DFT results

Within GGA-PBEsol, Hg_Li (site 1 of 2) in trigonal Li2BaMgAsPO8 [P3] (Hg doping level: 25%) is found to have a unit cell dimension a of 5.222 Å, a unit-cell parameter c of 7.233 Å, an avg. dopant–NN distance (4 neighbors) of 2.546 Å and a per-atom volume change ΔV/V_0 of 5.313 %.

IrSbS [Pmn21] was studied in LDA, where its unit cell dimension a equals 3.837 Å, its b lattice parameter equals 4.890 Å, its unit-cell parameter c equals 6.008 Å, its mass density equals 10.19 g cm⁻³, its nearest-neighbor distance averaged over all atoms equals 2.440 Å and its minimum atomic pair distance r_min equals 2.394 Å. As measured, IrSbS (pyrite type, P213) has a density of 10.45 g/cm³ (298 K, ordered, X-ray density).

Within GGA-PBEsol, blue gold (AuIn2) is found to have a unit cell dimension a of 6.523 Å. Measurements on it find a = 6.51 Å (CaF2 type).

Al_Ni in tetragonal FePt2Ni [P4/mmm] (Al doping level: 12.5%) was studied in GGA-PBE, where its unit cell dimension a equals 2.732 Å, its unit-cell parameter c equals 7.372 Å, its avg. dopant–NN distance (12 neighbors) equals 2.703 Å and its per-atom volume change ΔV/V_0 equals 0.440 %.